Simulation summary

Calculations on Hf₃SiC (Cmcm, no. 63) (-1.6% isotropic strain within the (001) plane) with PBEsol yield a volume per atom of 15.8 A^3/atom.
With PET-MAD-S 1.6 (machine-learned potential), we obtain for the rubidium silver carbide RbAgC₂ (P4₂/mmc, no. 131) a volume per atom of 26.6 A^3/atom.
Calculations on Mg4ZnS5 (R3m) (+1.5% uniaxial strain along [11-20]) with HSE06 yield a volume per atom of 22.2 A^3/atom.
Calculations on Lu2CCl2 (R-3m) with HSE06+D3 yield a volume per atom of 20.7 A^3/atom.
With r2SCAN, we obtain for the lithium tantalum oxide Li₂TaO₃ (C2/m, no. 12) (ordered variant in Imm2) a volume per atom of 9.1 A^3/atom.
With rVV10, we obtain for zirconium disulphide (ZrS₂) (R3̄m, no. 166) a volume per atom of 25.0 A^3/atom.
Calculations on Ca3PdCu (P21/m) with r2SCAN yield a volume per atom of 26.0 A^3/atom.
Calculations on Co₅Ni intermetallic (Cmmm, no. 65) with PBEsol yield a volume per atom of 10.4 A^3/atom.
With HSEsol, we obtain for the hafnium titanium nitride HfTi₂N₃ (P2₁/m, no. 11) a volume per atom of 9.9 A^3/atom.
Calculations on the zirconium nickel germanide ZrNiGe₄ (P4/mmm, no. 123) (-1% isotropic strain within the (001) plane) with MACE-MPA-0 (machine-learned potential) (remark: doubtful: it relaxed to a cell whose proportions differ from the given one's by over 8%) yield a volume per atom of 18.5 A^3/atom.
With PBEsol, we obtain for NdNiAl2 (Cmcm) a volume per atom of 18.2 A^3/atom.
Calculations on Ti5MoCo4 (P4/mmm) (+0.75% biaxial strain in the (001) plane) with r2SCAN yield a volume per atom of 13.6 A^3/atom.
With r2SCAN, we obtain for ZrPt₂Sn intermetallic (P4₂/mmc, no. 131) a volume per atom of 18.9 A^3/atom.
With r2SCAN, we obtain for LiY₂Cu₂ intermetallic (P4/mbm, no. 127) a volume per atom of 21.3 A^3/atom.
Calculations on Rb₂CdGeTe₄ (I4̄2m, no. 121) with r2SCAN yield a volume per atom of 36.3 A^3/atom.
Calculations on Co₄Fe₃Ni intermetallic (P4̄m2, no. 115) (at a pressure of 3 GPa) with MEAM (force field) yield a volume per atom of 11.2 A^3/atom.